Heusler Ni2MnSb in #225 (uniaxial strain ∥ [001]: +2%) was studied in r2SCAN meta-GGA, where its density of states within about 0.2 eV of the Fermi level equals 0.477 states/eV per atom, its mean Fermi velocity equals 4.934 10⁵ m/s, its spin polarisation near the Fermi level equals -14.84 % and its largest spin moment on one atom equals 3.847 μB.
PtSrI6 in #166 was studied in optB88-vdW (remark: doubtful: it includes the strain energy of another functional's geometry), where its formation energy equals -1.03 eV/atom.
Ti2SiMoC4 in #156 (under biaxial strain of -3% in the (0001) plane) was studied in MACE-MPA-0 (machine-learned potential), where its energy relative to the unstrained cell equals 22.01 meV/atom and its mean in-plane stress, positive in tension equals -9.827 GPa.
Cu9Pd2Pt in #139 (I4/mmm ordering, 67% unlike pairs) was studied in DFT (PBEsol), where its volume equals 12.3 Å³/atom.
Pd2NCl in #187 was studied in rev-vdW-DF2, where its density of states within about 0.4 eV of the Fermi level equals 0.881 states/eV per atom.
Pd5Pt in P-62m was studied in PET-OMat-S (machine-learned potential), where its bulk modulus equals 175 GPa.
Within HSE06 hybrid DFT, GaAlRe2Si2 in #51 is found to have an energy relative to the P4mm order of 5.418 meV/atom.
AuVTi2 in #123 was studied in r2SCAN meta-GGA, where its density of states within about 0.2 eV of the Fermi level equals 1.026 states/eV per atom, its mean Fermi velocity equals 3.214 10⁵ m/s and its energy relative to the P42/mmc structure equals 20.65 meV/atom.
Within r2SCAN meta-GGA, Au3SrBa in #38 (under 2 GPa pressure) is found to have a longest distance from Au to its first shell of neighbours of 3.420 Å and a change in volume of -4.131 %.
Au4Pt2Ca in #139 (uniaxial strain ∥ [110]: -1.2%) was studied in r2SCAN meta-GGA, where its density of states within about 0.2 eV of the Fermi level equals 0.374 states/eV per atom, its energy relative to the unstrained cell equals 1.258 meV/atom and its uniaxial stress, positive in tension equals -1.995 GPa.
Pd6Cu2B in Fm-3m was studied in MACE-MPA-0 (machine-learned potential), where its longitudinal speed of sound in a polycrystal equals 4.486 km/s, its transverse speed of sound in a polycrystal equals 2.140 km/s and its elastic Debye temperature equals 296.6 K.
Within DFT (PBEsol), SnHg2Cd3Se6 in C2 (on the lattice of SnHg2Zn3Se6) is found to have a density of states within about 0.4 eV of the Fermi level of 0.145 states/eV per atom.
LaPd2Al2 in P4/nmm was studied in DFT (PBEsol), where its density of states within about 0.2 eV of the Fermi level equals 0.714 states/eV per atom.
Within DFT-LDA, SnGeO4 in #65 is found to have an elastic Debye temperature of 621.6 K.
Al2SbBi in #115 was studied in DFT (PBEsol), where its shear modulus (Hill average) equals 25.80 GPa, its Young's modulus (Hill average) equals 65.73 GPa, its elastic constant C11 equals 88.00 GPa, its elastic constant C12 equals 20.77 GPa and its elastic constant C13 equals 36.56 GPa.
Within DFT (PBEsol), NaSbS2 in C2/m (-1.5% biaxial strain in the (001) plane) (remark: doubtful: the gap is so narrow that the bands may be inverted) is found to have a hole mass (harmonic mean over directions) of 0.060 m_e.